First-principles data

bare Cu(111) versus amorphous SiO2 with 4.1 OH per nm², initial uptake of MoCl5 after the inhibitor (dimethylamino)trimethylsilane (100 Pa; a layer with a one-molecule gap in each cell wherever it stays), precursor at 10 Pa by transition-state theory on rev-vdW-DF2//r²SCAN+rVV10 (no better than guessing on published processes) (remark: this method missed its lab check on sticking probabilities; first steps on ideal surfaces, not a film's selectivity; one patch of a glass that a learned potential made; the slab has a lower form; this approach missed its lab check on selectivity) → log10 of the ratio of the uptake rate on Cu(111) to that on SiO2 at 250 °C 8.4